DFT results

[MACE-MPA-0 (machine-learned potential)] ordered Ta0.75Nb0.25Al (space group Pm): G_VRH = 57.60 GPa, Hill-averaged Young's modulus = 155.2 GPa, Poisson's ratio from the Hill-averaged bulk and shear moduli = 0.347, longitudinal acoustic velocity (polycrystalline average) = 5.114 km/s, polycrystalline shear wave velocity = 2.475 km/s, Debye temperature derived from elastic moduli = 325.9 K
[PET-OMat-S (machine-learned potential)] ScAl4P5 (space group I-4): cell volume per atom = 22.0 Å³ per atom
[DFT-PBEsol] ordered In0.875Al0.125P (space group R3m) (remark: doubtful): average electronic part of the relative permittivity = 10.89, lattice thermal conductivity (κ_xx + κ_yy + κ_zz)/3 at 300 K = 30.96 W m⁻¹ K⁻¹, κ_L perpendicular to c at 300 K = 34.05 W m⁻¹ K⁻¹, lattice thermal conductivity κ_L along c at 300 K = 24.78 W m⁻¹ K⁻¹, isotopically pure lattice thermal conductivity κ_pure at 300 K, averaged over x, y and z = 31.12 W m⁻¹ K⁻¹, orientationally averaged refractive index in the long-wavelength limit = 3.301
[MACE-MPA-0 (machine-learned potential)] PdNiSi2 (space group Pmn21) (remark: without LO-TO splitting): highest optical phonon frequency at Γ = 380 cm-1
[r2SCAN+rVV10] ScGeSbSe4 (space group R3m): minimum optical phonon frequency ω_min at the Γ point (imaginary modes negative) = 35.65 cm-1
[vdW-DF-C09] ordered Sn0.5Ge0.5S0.5Te0.5 (space group R3m), +2.4% equibiaxial strain in (0001): theoretical direct gap E_g,dir = 0.190 eV
[PET-MAD-S 1.6 (machine-learned potential)] ordered Mg0.25Cd0.25Hg0.5S (space group Pm): ΔH_f = -0.73 eV per atom
[MACE-MPA-0+D3(BJ) (machine-learned potential)] Rb2CuAuO4 (space group Amm2): cell volume per atom = 20.8 Å³ per atom
[DFT-PBEsol] CoIrGe2 (space group Pmn2_1), +1% [010] uniaxial strain: cell volume per atom = 14.2 Å³ per atom
[LAK] SnPtSe4 (space group P2/m): density of states N(E) averaged over approximately E_F ± 0.2 eV = 0.269 states/eV per atom
[vdW-DF-cx] Sn6SSeTe4 (space group P3m1) (remark: doubtful: it includes the strain energy of another functional's geometry): ΔH_f = -0.36 eV per atom
[DFT (LDA)] ordered Hg0.25Cd0.75Te (space group Amm2): minimum optical phonon frequency ω_min at the Γ point (imaginary modes negative) = 21.45 cm-1